Calculations on the point defect Va$_{\mathrm{B}}$ in h-BN (total magnetic moment 1 μB for q = -2 and 0 μB for q = -3, metastable configuration at q = -3) with DD-r²SCAN (remark: an unsure charge correction) yield an ε(-2/-3) − E$_{v}$ of 5.60 eV and an E$_{c}$ − ε(-2/-3) of 1.14 eV.
With HSE06 hybrid DFT, we obtain for a vacancy of Mo beside O on Te's site in free-standing monolayer 2H-MoTe2 (remark: such values missed their lab check) an ε(0/-1) − E$_{v}$ of 0.74 eV, an E$_{c}$ − ε(0/-1) of 0.83 eV and an ε(0/-1) − E$_{vac}$ of -4.48 eV.
With HSE06 hybrid DFT, we obtain for a nearest-neighbor In$_{\mathrm{Zn}}$–Va$_{\mathrm{Zn}}$ pair in wurtzite ZnO (lowest formation energy configuration for each q) (remark: not checked against measurements) an ε(+1/0) − E$_{v}$ of 0.48 eV, a shift per unit pressure of the (+1/0) defect level measured from the valence band edge, E$_{T}$ − E$_{V}$ of -22 meV/GPa and a pressure coefficient of the depth of the (+1/0) charge transition level below the conduction band edge of 38 meV/GPa.
Calculations on a nearest-neighbor S$_{\mathrm{Si}}$–Zn$_{\mathrm{Si}}$ pair in diamond cubic Si in Fd-3m (lowest formation energy configuration for each q) with r2SCAN meta-GGA (remark: one charge would lose its carrier to a band) yield an ε(+1/0) − E$_{v}$ of -0.10 eV, a shift per unit pressure of the (+1/0) defect level measured from the valence band edge, E$_{T}$ − E$_{V}$ of -5 meV/GPa and a pressure coefficient of the depth of the (+1/0) charge transition level below the conduction band edge of -12 meV/GPa.
With HSE06 hybrid DFT, we obtain for the point defect Ir$_{\mathrm{Cd}}$ in Cd1 Mg3 Te4 in P-43m (atomically ordered alloy) (remark: spin-orbit coupling matters here, and is left out; less sure for a partly filled d or f shell; the host's gap may be too narrow) an ε(+1/0) − E$_{v}$ of 0.65 eV, an E$_{c}$ − ε(+1/0) of 2.10 eV, an ε(0/-1) − E$_{v}$ of 2.05 eV and an E$_{c}$ − ε(0/-1) of 0.70 eV.
Calculations on the point defect P$_{\mathrm{Ga}}$ in luzonite-type Ga$_{3}$AlAs$_{4}$ (atomically ordered alloy) with HSE06 hybrid DFT (remark: a charge may not be stable) yield an ε(0/-1) − E$_{v}$ of 1.57 eV and an E$_{c}$ − ε(0/-1) of 0.11 eV.
Calculations on a W-site Mn next to a Se-site O in an unsupported 2H-WSe$_{2}$ monolayer with rev-vdW-DF2 (remark: its spin or shape changed in this method; such values missed their lab check) yield an ε(-1/-2) − E$_{v}$ of 2.32 eV, an E$_{c}$ − ε(-1/-2) of -0.73 eV and an ε(-1/-2) − E$_{vac}$ of -2.99 eV.
Calculations on the point defect Si$_{\mathrm{C}}$ in 3C-SiC (spin state with total moment 1 μB for defect charge +1 and 0 μB for defect charge 0) with HSE06 hybrid DFT yield an ε(+1/0) − E$_{v}$ of 0.34 eV and an E$_{c}$ − ε(+1/0) of 1.89 eV.
Calculations on the point defect Se$_{\mathrm{As}}$ in Al3 As4 In1 in P-43m (atomically ordered alloy) with DD-RSH-CAM + a hydrogenic model with r²SCAN's band mass (remark: this method missed its lab check) yield an ε(+1/0) − E$_{v}$ of 2.20 eV and an E$_{c}$ − ε(+1/0) of 0.06 eV.
With r²SCAN with HSE06 band edges + a polaron self-interaction correction, we obtain for the point defect Li$_{\mathrm{Al}}$ in Al7 In1 N8 in Cm (ordered compound, not a random alloy, Wyckoff site 2a, 4 × N at d$_{avg}$ = 1.91 Å) (remark: a lower state may be missing; the host's gap may be too narrow) an ε(-1/-2) − E$_{v}$ of 1.95 eV and an E$_{c}$ − ε(-1/-2) of 2.58 eV.
Calculations on a vacancy of O next to interstitial H in monoclinic HfO2 in P21/c (on the O site with 3 Hf neighbours at a mean 2.08 Å, net spin 0 μB at charge +3 and 1 μB at charge +2) with r2SCAN meta-GGA (remark: one charge is never the lowest (negative U); the pair isn't bound at some charges; this method missed its lab check) yield an ε(+3/+2) − E$_{v}$ of 2.74 eV and an E$_{c}$ − ε(+3/+2) of 1.85 eV.
Calculations on an intralayer H interstitial in free-standing monolayer GaSe with dielectric-dependent range-separated hybrid r²SCAN (remark: such values missed their lab check) yield an ε(+1/-1) − E$_{v}$ of 2.04 eV, an E$_{c}$ − ε(+1/-1) of 1.70 eV and an ε(+1/-1) − E$_{vac}$ of -4.76 eV.
With HSE06 hybrid DFT, we obtain for a nearest-neighbor Va$_{\mathrm{Te}}$–Va$_{\mathrm{Te}}$ pair in zinc-blende ZnTe (lowest formation energy configuration for each q) (remark: not checked against measurements) an ε(+2/0) − E$_{v}$ of 1.15 eV, a shift per unit pressure of the (+2/0) defect level measured from the valence band edge, E$_{T}$ − E$_{V}$ of -139 meV/GPa and a pressure coefficient of the depth of the (+2/0) charge transition level below the conduction band edge of 249 meV/GPa.
With dielectric-dependent range-separated hybrid r²SCAN, we obtain for CH on Se's site in free-standing monolayer 1T-ZrSe2 (remark: a shallow level, mostly set by the cell's size; depends on the cell's size; one charge is never the lowest in HSE06 (negative U); such values missed their lab check) an ε(0/-1) − E$_{v}$ of 0.49 eV, an E$_{c}$ − ε(0/-1) of 1.33 eV and an ε(0/-1) − E$_{vac}$ of -6.00 eV.
With HSE06 hybrid DFT, we obtain for interstitial Pd in Zn2SnO4 in P4122 (remark: a lower state may be missing; less sure for a partly filled d or f shell; the host's gap may be too narrow; this method missed its lab check) an ε(+1/0) − E$_{v}$ of 2.56 eV and an E$_{c}$ − ε(+1/0) of 0.75 eV.
Calculations on a nearest-neighbor Al$_{\mathrm{Si}}$–Zr$_{\mathrm{Si}}$ pair in α-quartz SiO$_{2}$ (spin state with total moment 1 μB for defect charge 0 and 0 μB for defect charge -1) with DD-r²SCAN (remark: the pair isn't bound at some charges) yield an ε(0/-1) − E$_{v}$ of 3.38 eV and an E$_{c}$ − ε(0/-1) of 7.20 eV.